Calculated properties

1. the second intermediate in the aqueous oxidation of the Si-Si bond of SiF3-SiH2PH2 (a cluster model of phosphorus-doped silicon) by H2O2, 3 further explicit waters, etchant at 1 mol/L, multistep oxidation; at this point: adduct: B3LYP-D4/C-PCM Si-Si distance (bond to the leaving group) 2.364 Å, Si-O distance (new bond) 1.775 Å, angle between the new bond and the bond to the leaving group 87 degrees
2. the second transition state in the aqueous oxidation of the Si-Si bond of Si(SiH3)(OH)2-SiH3 (a cluster model of silicon) by H2O2, 6 further explicit waters, etchant at 1 mol/L, multistep oxidation; at this point: Si-O forms, Si-Si breaks, O-O breaks and H transfer: B3LYP-D4/C-PCM Si-Si distance (bond to the leaving group) 2.447 Å, magnitude of the imaginary frequency 462 cm-1